## dissociative (e,2e) ionization of gas-phase BCl2(NH2) to NH2⁺ and neutral BCl2
B2GP-PLYP-D3(BJ)//ωB97X-D3(BJ) results
remark: not checked against measurements
thermochemical threshold energy at 0 K: 16.80 eV

## gas-phase reaction SiCl(CH3)3 + Si(NH2)4 → Si(CH3)3(NHSi(NH2)3) + HCl, second reactant: a molecular model of an amino group; surface modeled: silicon nitride
ωB97X-D3(BJ) results
transition-state entropy at 298 K and 1 bar (relative to the separated reactants, singlet path, step 1 of 2): -176.7 J/(mol K)
zero-point contribution to the transition-state enthalpy (relative to the separated reactants, singlet path, step 1 of 2): 9.0 kJ/mol

## amorphous InGaZnO4 generated with a cooling rate of 3 K/ps, O atom (bonded to 2 In and 3 Zn; to 2 In and 2 Zn without the defect; 2.42 Å from the defect) at an O vacancy (charge +2; the missing O was bonded to 1 In, 1 Ga and 2 Zn; nearest metals Zn at 1.8 Å, Zn at 1.8 Å, Ga at 2.7 Å, In at 3.0 Å and Zn at 3.0 Å)
r2SCAN results
remark: not checked against measurements; a learned potential made the glass; includes a lasting rearrangement of the glass; without the cell's charged background, about 0.2 eV higher per unit of positive charge; with the core hole its sign may differ
initial-state O 1s binding-energy shift (relative to its element's mean in the defect-free film): 0.40 eV
initial-state O 1s binding-energy shift (relative to the same atom without the defect): 0.52 eV

## GaMe3 adsorbed on Si(110), with one H on each top Si atom, molecular adsorbate, areal density 0.80 nm⁻²
r²SCAN+rVV10 results
remark: not checked against measurements
adsorption energy (negative if bound): -0.41 eV

## a-SiO2 functionalized with OH at 4.1 groups/nm², F atom (in a molecule with no bond to the surface; bonded to Cl) of intact adsorbed ClF3, θ = 0.69 nm⁻²
r²SCAN ΔSCF on r²SCAN+rVV10 geometries results
remark: not checked against measurements; one small patch, and a learned potential made the glass; the surface is metastable, as it has a lower form; less sure, as electrons probably drifted into a level that the hole pulls down
core-level F 1s binding-energy shift (relative to F bonded to Cl in gaseous ClF3, 1.61 Å from its heavy neighbour): -1.61 eV
final-state (screening) part of the F 1s shift (relative to F bonded to Cl in gaseous ClF3, 1.61 Å from its heavy neighbour): -1.47 eV

## RhCl(CO)2(a) → RhCl(CO)(a) + CO(a), RhAl(110), Al/Rh termination
harmonic transition-state theory on r²SCAN+rVV10//rev-vdW-DF2 results
remark: the same calculation in rev-vdW-DF2 missed its lab check on barriers; it probably has a faster way to split
log10 of the forward rate constant in s⁻¹ (200 °C): 10.8
log10 of the forward rate constant in s⁻¹ (300 °C): 11.2
log10 of the forward rate constant in s⁻¹ (400 °C): 11.4
log10 of the backward rate constant in s⁻¹ (300 °C, per site at unit coverages): 4.3
log10 of the reaction probability per collision from the gas (300 °C): 0.0

## amorphous InZnO_x (In/Zn = 2/1), O atom (bonded to 2 In and 1 Zn; 3.32 Å from the defect) at an O vacancy holding one H (charge -1; as H on metal; the missing O was bonded to 3 In; nearest metals In at 2.0 Å, In at 2.0 Å, In at 2.2 Å, In at 3.3 Å and In at 3.8 Å)
HSE06 on r²SCAN geometries results
remark: such values missed their lab check; a learned potential made the glass; the structure isn't a minimum in HSE06; it may ionize in a larger cell; metals trap two of the electrons, and in HSE06 such forms are almost never as stable as charge +1; includes a lasting rearrangement of the glass
quadrupole coupling C_Q of ¹⁷O: 4.18 MHz

## cubic boron nitride, nickel at the boron position
r²SCAN with HSE06 band edges results
remark: a further charge may be stable; this method missed its lab check
lowest stable charge: -2 e